Simulation summary

Sc3SbTe3 (Pm-3m) by r2SCAN+rVV10 → ρ_calc 5.41 g cm⁻³, E_compound − E_competing phases 107 meV per atom, E_coh 4.52 eV/atom, total DOS at the Fermi energy 0.21 per eV per atom
lithium barium sulfide Li2BaS2 (I4/mmm) by r2SCAN → ΔEf -1.85 eV/atom
Be4AlC2N (P3m1) by r2SCAN+rVV10 → shear modulus 185 GPa, modulus of elasticity in tension 425 GPa
LiTb4Ni intermetallic (F-43m), (111) surface, without spin polarization by r2SCAN → surface energy per unit area 0.93 J/m^2
La2Pd6Be intermetallic (Fm-3m) by r2SCAN → ρ_calc 9.65 g cm⁻³, E_coh 4.85 eV/atom, total DOS at the Fermi energy 0.54 per eV per atom
yttrium protactinium arsenide YPaAs2 (R-3m) by r2SCAN → atomic volume 24.7 Å³ per atom
HfGa31Sb32 (P-43m) by r2SCAN+rVV10 → ρ_calc 5.64 g cm⁻³, E_compound − E_competing phases 41 meV per atom, E_coh 3.15 eV/atom
MgS2O7 (P1) by r2SCAN → atomic volume 12.7 Å³ per atom
lanthanum silicide La5Si3 (P63/mcm) by r2SCAN → ρ_calc 5.36 g cm⁻³, E_compound − E_competing phases 31 meV per atom, E_coh 4.85 eV/atom, total DOS at the Fermi energy 0.69 per eV per atom; vs measured: La5Si3 (I4/mcm): density = 5.828 g/cm³ (X-ray)
ZnTiN2 (Pmc21) by r2SCAN → ρ_calc 4.91 g cm⁻³, E_coh 4.99 eV/atom
Na12V4O15(O2) (P1) by r2SCAN → magnetic moment 0.00 μ_B/atom
NaTi3O2N2 (R-3m) by r2SCAN → ρ_calc 4.72 g cm⁻³, E_compound − E_competing phases 13 meV per atom, E_coh 6.14 eV/atom, total DOS at the Fermi energy 0.38 per eV per atom
MnCo2Ni2Al5 intermetallic (R-3m), (10-17) surface by r2SCAN → surface energy per unit area 1.98 J/m^2
Ag8WSb7Te16 (R-3m) by r2SCAN (remark: the magnetic order is undecided) → highest magnetic moment on any atom 1.97 μB, spontaneous magnetization 0.04 T, Fermi-level spin polarization magnitude 60 %, energy advantage of parallel spin alignment over the best alternative arrangement -13 meV per magnetic atom
Ta2Co3Ga intermetallic (P63/mmc) by r2SCAN → ρ_calc 12.40 g cm⁻³, E_compound − E_competing phases 103 meV per atom, E_coh 5.70 eV/atom, total DOS at the Fermi energy 0.71 per eV per atom
hexagonal perovskite Ba5Ta4O15 by r2SCAN → calculated energy gap 3.62 eV; vs measured: optical gap = 3.97 eV (hexagonal layered perovskite, powder, 298 K, UV-vis diffuse reflectance)
Sc3InN2 (P63/mmc), (10-11) surface by r2SCAN → surface energy per unit area 1.49 J/m^2
Sr3Ca3RhPd2 intermetallic (Pnma), (100) surface by r2SCAN → surface energy per unit area 0.65 J/m^2
Mn5Ge4O18 (C2/m) by HSE06 → calculated min. direct gap 3.60 eV
scandium arsenide Sc3As2 (Pnma) by r2SCAN → magnetic moment 0.00 μ_B/atom
BiIn2AsO6 (R3) by HSEsol → ΔEf -1.41 eV/atom
potassium copper niobium sulfide KCu2NbS4 (Ama2) by r2SCAN → magnetic moment 0.00 μ_B/atom
In2VO4(AsO4) (Pmc21) by HSE06 → calculated energy gap 4.32 eV
titanium molybdenum nitride Ti11Mo5N15 (P3m1) by r2SCAN → atomic volume 9.8 Å³ per atom